PET-OMat-S+D3(BJ) (machine-learned potential) run on GeSi2N4 (space group No. 6) finished: average volume per atom = 11.1 Å3/atom